Calculated properties

c-indium oxide, N_O-Ti_In, charge +1, spin 1/2, on the In site with 6 O at a mean 2.19 Å, about C1 symmetry, nucleus: In with 5 O at 2.09 to 2.20 Å and 1 N at 2.50 Å, 2.5 Å from the atom with the most spin by PBEsol on HSE06 geometries (remark: this charge is never the stable one; the isotropic part lacks core polarization) → isotropic ¹¹⁵In hyperfine coupling a -151 MHz, axial ¹¹⁵In hyperfine coupling b (A∥ = a + 2b) 9.11 MHz
diamond cubic silicon, In_Si-Pt_Si, charge 0, spin 1/2, about Cs symmetry, nucleus: In with 3 Si at 2.54 to 2.55 Å and 1 Pt at 2.63 Å, part of the defect, 3.95 Å from the atom with the most spin by DD-PBE0 on HSE06 geometries (remark: the isotropic part lacks core polarization) → isotropic ¹¹⁵In hyperfine coupling a -65.1 MHz, axial ¹¹⁵In hyperfine coupling b (A∥ = a + 2b) 7.81 MHz
zinc-blende InP in F-43m, Ga on P's site, charge +3, spin 1/2, about Cs symmetry, nucleus: In with 4 P at 2.54 to 2.58 Å, 6.51 Å from the atom with the most spin, mean of 2 alike by r2SCAN on HSE06 geometries (remark: this charge is never the stable one; the isotropic part lacks core polarization; in a test radical the isotropic part was over 25% off the all-electron value) → isotropic ¹¹⁵In hyperfine coupling a 14.5 MHz, axial ¹¹⁵In hyperfine coupling b (A∥ = a + 2b) 4.48 MHz
monoclinic IGZO (InGaZnO4) in P2/m, Li_Zn-F_i, Ga and Zn ordered in rows, charge -1, spin 1/2, about C1 symmetry, nucleus: In with 6 O at 2.14 to 2.23 Å, 5.04 Å from the atom with the most spin by r2SCAN on HSE06 geometries (remark: the isotropic part lacks core polarization) → isotropic ¹¹⁵In hyperfine coupling a -4.93 MHz, axial ¹¹⁵In hyperfine coupling b (A∥ = a + 2b) 0.18 MHz